According to DFT-HSE06, amorphous Al56Si44 oxynitride with 32% N (remark: a learned potential made the glass) has a calculated bandgap with tail states of 4.32 eV. According to DFT-r2SCAN, amorphous TiLaZrSiOx (Ti:La:Zr:Si = 35:32:18:15) (remark: a learned potential made the glass) has a dielectric constant κ (static) of 22.7. At the r²SCAN with HSE06's shift level, amorphous As40Ga27Se33 (remark: a learned potential made the glass; this method failed a lab check: Tauc gap, between like materials) shows a calculated Tauc band gap of 1.13 eV. According to DFT-r2SCAN, amorphous Hf54Ta46 oxide (remark: a learned potential made the glass) has a dielectric constant κ (static) of 20.1.